Computed values

transition-state theory on HSE06-D3(BJ)//r2SCAN+rVV10 predicts that the reaction O-[C6H11]* + MoO2Cl2 → O-MoOCl2(O[C6H11])* at a full inhibitor layer of 3-hexyne (bound by hexyne + H* → C6H11*; 2.7 per nm²), less one molecule per cell, on amorphous WO3, OH coverage 4.1 nm⁻² (native WOx model) (1.46 nm² cell, gas at 10 Pa) (remark: not checked against measurements; one patch of a glass that a learned potential made; with estimated vibrations) has a log10 of the rate constant from the adsorbed state in s⁻¹ at 400 °C of -7.4.
transition-state theory on r2SCAN+rVV10 predicts that the reaction [C6H6N]* + ZrCp(NMe2)3 → NMe2* + [C6H6N]Zr(C5H5)(NMe2)2* (ZrCp(NMe2)3 = (cyclopentadienyl)tris(dimethylamido)zirconium) at a full inhibitor layer of aniline (bound by aniline → C6H6N* + ½ H2; 4.5 per nm²), less one molecule per cell, on clean TiN(100) (1.78 nm² cell, gas at 10 Pa) (remark: not checked against measurements; with estimated vibrations) has a log10 of the prefactor of the reaction from the adsorbed state in s⁻¹ at 250 °C of 8.1 and a log10 of the rate constant from the adsorbed state in s⁻¹ at 250 °C of -11.6.
transition-state theory on HSE06-D3(BJ)//r2SCAN+rVV10 gives the reaction F* + Hf(MeCp)2Me(OMe) → OMe* + Hf(MeCp)2MeF (Hf(MeCp)2Me(OMe) = methoxo(methyl)bis(methylcyclopentadienyl)hafnium) on amorphous SiO2 with a surface F density of 4.1 nm⁻² (1.45 nm² cell, gas at 10 Pa) (remark: not checked against measurements; one patch of a glass that a learned potential made; the slab has a lower form) a log10 of the desorption rate constant of the gaseous product in s⁻¹ at 250 °C of 12.6.
transition-state theory on optB88-vdW//r2SCAN+rVV10 predicts that the reaction [C6H6N]* + Ru(EtCp)2 → EtCp* + [C6H6N]Ru(EtCp) (Ru(EtCp)2 = bis(ethylcyclopentadienyl)ruthenium) at a full inhibitor layer of aniline (bound by aniline + OH* → C6H6N* + H2O; 3.6 per nm²), less one molecule per cell, on wurtzite CoO(0001) with 5.7 bridging OH per nm² (a model of cobalt's native oxide) (1.40 nm² cell, gas at 10 Pa) (remark: not checked against measurements; from a constrained structure, not a true saddle; this method nearly closes the oxide's gap; with estimated vibrations) has a log₁₀ of the net reaction rate per surface site (s⁻¹) at 150 °C, side reactions ignored of -27.3, a log₁₀ of the net reaction rate per surface site (s⁻¹) at 250 °C, side reactions ignored of -20.7 and a log₁₀ of the net reaction rate per surface site (s⁻¹) at 350 °C, side reactions ignored of -16.9.
HSE06-D3(BJ)//r2SCAN+rVV10 gives the reaction [C2H6N]* + Ru(tmm)(CO)3 → [C2H6N]Ru(tmm)(CO)2* + CO (Ru(tmm)(CO)3 = tricarbonyl(trimethylenemethane)ruthenium) at a full inhibitor layer of (dimethylamino)trimethylsilane (bound by SiMe3(NMe2) → SiC3H9* + C2H6N*; 0.8 per nm²) on HfO2 (amorphous, bare surface) (1.19 nm² cell) (remark: not checked against measurements; one patch of a glass that a learned potential made) a ΔE_rxn (separated reactants → adsorbed products) of 0.34 eV and a reaction energy including product desorption, relative to the separated reactants of 0.77 eV.
transition-state theory on optB88-vdW//r2SCAN+rVV10 predicts that (cyclopentadienyl)tris(dimethylamido)hafnium adsorbed on a full inhibitor layer of (dimethylamino)dimethyl(octyl)silane (bound by SiMe2(nOct)(NMe2) → SiC11H26N* + CH3*; 1.3 per nm²), less one molecule per cell, on pristine W(110) (1.48 nm² cell) (remark: not checked against measurements; the inhibitors move aside, over an unknown barrier; with estimated vibrations) has an Arrhenius activation energy Ea,des for desorption of the intact molecule, T = 250 °C of 1.97 eV, a 150 °C rate constant for desorption as the intact molecule, as log10(k/s⁻¹) of 0.5, a 250 °C rate constant for desorption as the intact molecule, as log10(k/s⁻¹) of 5.0 and a 350 °C rate constant for desorption as the intact molecule, as log10(k/s⁻¹) of 8.0.
transition-state theory on rev-vdW-DF2//r2SCAN+rVV10 predicts that the reaction [C4H9S]* + Ta(NtBu)(NMe2)3 → NMe2* + [C4H9S]Ta(NtBu)(NMe2)2* (Ta(NtBu)(NMe2)3 = (tert-butylimido)tris(dimethylamido)tantalum) at a full inhibitor layer of butanethiol (bound by BuSH → C4H9S* + ½ H2; 6.1 per nm²), less one molecule per cell, on pristine Cu(111) (1.48 nm² cell, gas at 10 Pa) (remark: not checked against measurements; a higher saddle may lie on the way; a product has no bond to the surface, and might desorb; a surface atom is drawn up, over an unknown barrier; an inhibitor lifts off the surface, over an unknown barrier; an unconfirmed saddle; includes a rearrangement of the surface; the product can fall back, so it assumes a further step that takes 1 s; the top may be a constrained point on the way into the layer; with estimated vibrations) has a log₁₀ of the net reaction rate per surface site (s⁻¹) at 150 °C, side reactions ignored of -35.0, a log₁₀ of the net reaction rate per surface site (s⁻¹) at 250 °C, side reactions ignored of -31.4 and a log₁₀ of the net reaction rate per surface site (s⁻¹) at 350 °C, side reactions ignored of -28.9.
transition-state theory on rev-vdW-DF2//r2SCAN+rVV10 predicts that the reaction Ru(EtCp)2 → C14H17Ru* + H* (by C-H scission; Ru(EtCp)2 = bis(ethylcyclopentadienyl)ruthenium) at a full inhibitor layer of bis(dimethylamino)dimethylsilane (bound by SiMe2(NMe2)2 + H* → SiC4H12N* + C2H7N; 1.9 per nm²) on disordered RuO2 adlayer on Ru(0001) with surface OH coverage of 3.8 per nm² (model of native RuOx on Ru) (1.57 nm² cell, gas at 10 Pa) (remark: not checked against measurements; an unconfirmed saddle; its electronic state is in doubt; one patch of a glass that a learned potential made; with estimated vibrations) has a log10 of the rate constant from the adsorbed state in s⁻¹ at 250 °C of -17.0.
HSE06-D3(BJ)//r2SCAN+rVV10 gives H2 adsorbed on Si(100)-(2×1), with one H on each dimer atom, carrying the product of RuO4 → RuO3* + O* (with further changes of bonds, opening one of the surface's Si-Si bonds, with one of its O inserted into a bond of the surface) (1.18 nm² cell) (remark: not checked against measurements; the precursor's own reaction is doubtful; the reference surface relaxed to a lower form) an adsorption energy of the intact molecule, negative when bound of -0.09 eV.
transition-state theory on ωB97M-V//r2SCAN+rVV10 gives the reaction PH2(tBu) → PH(tBu)* + H* (PH2(tBu) = (tert-butyl)phosphine) on Si0.5Ge0.5(100)-2×1 surface with one hydrogen atom bonded to each end of every dimer (1.22 nm² cell, gas at 10 Pa) (remark: r2SCAN+rVV10 missed its lab check on sticking probabilities; one random arrangement of the alloy) an Arrhenius activation energy of the reaction from the adsorbed state at 250 °C of 1.17 eV, a log10 of the rate constant from the adsorbed state in s⁻¹ at 250 °C of 0.8, a log10 of the back-reaction rate constant in s⁻¹ at 250 °C of 1.1 and a log10 of the forward rate per site in s⁻¹ at 250 °C, ignoring the reverse reaction of -7.6.
transition-state theory on optB88-vdW//r2SCAN+rVV10 gives bis(cyclopentadienyl)dimethylhafnium adsorbed on a full inhibitor layer of acetic acid (bound by AcOH → C2H3O2* + ½ H2; 7.6 per nm²), less one molecule per cell, on bare Ru(0001) (1.57 nm² cell) (remark: not checked against measurements; with estimated vibrations) a 150 °C rate constant for desorption as the intact molecule, as log10(k/s⁻¹) of 11.5 and a 250 °C rate constant for desorption as the intact molecule, as log10(k/s⁻¹) of 12.7.
r2SCAN+rVV10 predicts that the reaction AlCl3 → AlCl* + Cl* + Cl* at a full inhibitor layer of (dimethylamino)trimethylsilane (bound by SiMe3(NMe2) → SiC5H14N* + ½ H2; 2.0 per nm²) on pristine Mo(110) (1.54 nm² cell) (remark: the inhibitors move aside, over an unknown barrier) has a TS Al···Cl distance, shorter reacting contact of 2.34 Å, a longer reacting Al-Cl distance at the transition state of 2.57 Å, a reacting Al-Mo distance at the transition state of 2.93 Å and a reacting Cl-Mo distance at the transition state of 3.23 Å.
optB88-vdW//r2SCAN+rVV10 gives the reaction N-H* + HfCl4 → N-HfCl3* + HCl at a full inhibitor layer of pinacolborane (bound by HBpin + H* → BC6H12O2* + H2; 1.7 per nm²) on a-Si3N4 slab terminated by NH2 (4.3 nm⁻²) and NH (4.3 nm⁻²) (1.16 nm² cell) (remark: not checked against measurements; an unconfirmed saddle; its edge-sharing tetrahedra may be unusually reactive; one patch of a glass that a learned potential made; the slab has a lower form) a transition-state energy relative to the separated reactants of -0.41 eV, an ETS − EIS, with the adsorbed state as initial state (IS) of 1.21 eV and a ΔETS = ETS(with inhibitor) − ETS(without inhibitor), best site on each surface of 0.81 eV.
transition-state theory on r2SCAN+rVV10 gives the reaction Ru(tmm)(CO)3 → Ru(tmm)(CO)2* + CO* (Ru(tmm)(CO)3 = tricarbonyl(trimethylenemethane)ruthenium) at a full inhibitor layer of aniline (bound by aniline → C6H6N* + H*; 3.6 per nm²) on CoSi2(111) terminating in a Si-Co-Si sandwich layer, without adsorbates (1.10 nm² cell, gas at 10 Pa) (remark: not checked against measurements; a structure isn't fully relaxed; an upper limit; from a constrained structure, not a true saddle; the final products' energy is unknown; the true top may be higher; with estimated vibrations) a log₁₀ of the net reaction rate per surface site (s⁻¹) at 150 °C, side reactions ignored of -20.1, a log₁₀ of the net reaction rate per surface site (s⁻¹) at 250 °C, side reactions ignored of -16.9 and a log₁₀ of the net reaction rate per surface site (s⁻¹) at 350 °C, side reactions ignored of -14.6.
transition-state theory on rev-vdW-DF2//r2SCAN+rVV10 gives the reaction Mo(PhEt)2 → Mo(PhEt)* + PhEt (Mo(PhEt)2 = bis(ethylbenzene)molybdenum) on Al2O3 (amorphous, bare surface) (1.11 nm² cell, gas at 10 Pa) (remark: this method missed its lab check on sticking probabilities; a lower path may exist; from a constrained structure, not a true saddle; one patch of a glass that a learned potential made; with estimated vibrations) a base-10 logarithm of the reactive sticking coefficient, 250 °C of -6.9.
r2SCAN+rVV10 predicts that the reaction [C6H6N]* + MoCl5 → Cl* + [C6H6N]MoCl4 at a full inhibitor layer of aniline (bound by aniline + OH* → C6H6N* + H2O; 4.9 per nm²), less one molecule per cell, on hydroxylated w-ZnO(0001) with 5.6 bridging OH nm⁻² (1.44 nm² cell) (remark: not checked against measurements; from a constrained structure, not a true saddle; the adsorbed precursor is ionized, so this holds only at about one per cell; the polar slab has an unscreened field; the reference layer relaxed to a lower form) has an ETS − EIS, with the adsorbed state as initial state (IS) of 1.17 eV.